| compound | system | theory | remark | result |
|---|---|---|---|---|
| CHCHCCHCHC* → CCHCHCCHC* + H* on Ru(10-11) | - | r2SCAN+rVV10//rev-vdW-DF2 | the same calculation in rev-vdW-DF2 missed its lab check | activation energy (Ea) relative to the adsorbed reactant state 0.44 eV |
| the reaction Al(acac)(CH3)* → Al(CH3)* + acac* on Mo(321) | acac: acetylacetonate | RPBE//rev-vdW-DF2 | - | activation energy (Ea) relative to the adsorbed reactant state 1.45 eV |
| loss of one H atom from adsorbed CH3OH to the Rh(111) surface, leaving CH2OH* and H*, at a chlorine precoverage of 6.0 atoms per nm² | A = 1.01 nm² | optB88-vdW//rev-vdW-DF2 | the same calculation in rev-vdW-DF2 missed its lab check on clean surfaces' barriers | activation energy (Ea) relative to the adsorbed reactant state 0.91 eV; transition-state energy relative to the separately adsorbed products 0.65 eV; transition-state destabilisation relative to the clean surface, both energies referenced to the gas (positive = less stable) -0.03 eV |